Simulation summary

Crystal  System  Functional  Remark  q_Bader of the reacting Cu atom at the transition state [e]  q_Bader of the reacting C atom at the transition state [e]  q_Bader of the reacting H atom at the transition state [e]
clean Cu(111) surface  reaction Hf(NEtMe)4 → C12H31HfN4* + H* (by C-H scission; Hf(NEtMe)4 = tetrakis(ethylmethylamido)hafnium) at a full inhibitor layer of pyridine (bound by pyridine → C5H4N* + ½ H2; 4.7 per nm²), supercell area of 1.48 nm²  r2SCAN+rVV10  the inhibitors move aside, over an unknown barrier  0.20  -0.19  -0.15